Simulation summary

With r2SCAN meta-GGA, we obtain for orthorhombic PuOsB4 (plutonium osmium boride) (Cmmm, orthorhombic) (remark: metallic, and in good metals electrons carry most of the heat) a ratio of bulk to shear moduli (K/G) of 1.21, a longitudinal wave speed c_L of 6.33 km/s, a v_t of 3.97 km/s, a mean sound speed of 4.37 km/s, a θ_D of 598 K and a κ_min of 1.7 W/m·K.

Calculations on orthorhombic Ca-Y-Ni compound CaYNi (Cmcm, orthorhombic) with r2SCAN meta-GGA yield an absorptive part of the interband relative permittivity at 0.5 eV of 74, an absorptive part of the interband relative permittivity at 0.75 eV of 44, an absorptive part of the interband relative permittivity at 1 eV of 26, an absorptive part of the interband relative permittivity at 1.25 eV of 25, an absorptive part of the interband relative permittivity at 1.5 eV of 17 and an absorptive part of the interband relative permittivity at 2 eV of 14.

Calculations on monoclinic SrCuAlTe3 (strontium copper aluminum telluride) (P21/m, monoclinic) with r²SCAN+rVV10 yield a shortest Cu–Cu bond length of 2.55 Å, a closest Cu–Te contact distance of 2.61 Å, a closest Al–Te contact distance of 2.73 Å and a closest Sr–Te contact distance of 3.34 Å.

Calculations on monoclinic Ca-La-Pd compound Ca2LaPd2 (P21/m, monoclinic) with r2SCAN meta-GGA yield a 5d orbital population per La atom (occupied states) of 2.3, a barycentre of the filled part of the La 5d band referenced to the Fermi energy of -1.91 eV, a 4f orbital population per La atom (occupied states) of 0.2, a barycentre of the filled part of the La 4f band referenced to the Fermi energy of -2.40 eV, a 4d orbital population per Pd atom (occupied states) of 9.5 and a barycentre of the filled part of the Pd 4d band referenced to the Fermi energy of -3.15 eV.